First-principles data

crystal; space group; system; theory; result
AlN; P63mc, #186; ordered substitutional alloy with Sc occupying 1/2 of the Al sites, hexagonal wurtzite, P3m1-symmetric AlScN2 cell with no net charge, containing pure Sc (0001) atomic layers; r2SCAN; "mean lattice constant a (of the host's cell) 3.320 Å; mean lattice constant c (of the host's cell) 5.168 Å; volume change per Sc atom (from the pure host) 7.8 Å³"
GaN; P63mc, #186; ordered substitutional alloy with Sc occupying 1/4 of the Ga sites, hexagonal wurtzite, P3m1-symmetric Ga3ScN4 cell with no net charge, containing pure Sc (0001) atomic layers; r2SCAN; "mean lattice constant a (of the host's cell) 3.261 Å; mean lattice constant c (of the host's cell) 5.282 Å; volume change per Sc atom (from the pure host) 5.9 Å³"
Si; Fd-3m, #227; ordered substitutional alloy with Sb occupying 1/16 of the Si sites, neutral Si15Sb supercell, space group F-43m; r2SCAN; "mean lattice constant a (of the host's cell) 5.496 Å; volume change per Sb atom (from the pure host) 10.0 Å³"
GaAs; F-43m, #216; ordered substitutional alloy with Zn occupying 1/8 of the Ga sites, neutral Ga7ZnAs8 supercell, space group F-43m; PBEsol; mean lattice constant a (of the host's cell) 5.650 Å
InP; F-43m, #216; ordered substitutional alloy with C occupying 1/8 of the P sites, neutral In8P7C supercell, space group F-43m; r2SCAN; "mean lattice constant a (of the host's cell) 5.800 Å; volume change per C atom (from the pure host) -21.9 Å³"